DFT results

Compound, System, Theory, Remark, "log10(equilibrium coverage) of the molecularly adsorbed species at 250 °C, as a fraction of sites and with reactions neglected"
amorphous SiO2 with 4.1×10¹⁴ OH/cm², "AsH3 adsorbed, 1.45 nm² supercell, gas pressure 10 Pa", transition-state theory on HSE06-D3(BJ)//r²SCAN+rVV10, not checked against measurements; one patch of a glass that a learned potential made; the slab has a lower form, -6.2